We ran HISS on tin on the indium site with added hydrogen near the interface of a-HfO2 on a-In2O3 (0.3 Å into the a-In2O3 from interface 1) (remark: one site in one model; a metastable level in HSE06; the glass itself may hold the carrier; the same calculation in HSE06 missed its lab check) and found that its transition level above valence band of amorphous In2O3 (+1/0) is 2.70 eV.